rocksalt MgSe / DFT-PBEsol / volume per atom: 20 Å³ per atom
Ru2Pt [P-3m1] / CHGNet 0.3.0 (machine-learned potential) / volume per atom: 15 Å³ per atom
FeAg3 [Pm-3m] / DFT-PBE (remark: not the ground state) / volume per atom: 17 Å³ per atom
ordered Mg0.5Zn0.5Se [P63mc] / LDA+U / volume per atom: 23 Å³ per atom